First-principles data

| formula | case | method | remark | binding energy relative to separate adsorbed clusters of 3 and 2 atoms (positive if bound) [eV] |
|---|---|---|---|---|
| Cu5 cluster on H-terminated Si(111) (one H per top Si atom) | putative global minimum, unreacted with the surface | r2SCAN+rVV10 | this method missed its lab check; includes a change of depth between the clusters; a larger cell may hold a lower, longer shape; rests on an intact structure that is metastable against reacting with the surface | 1.86 |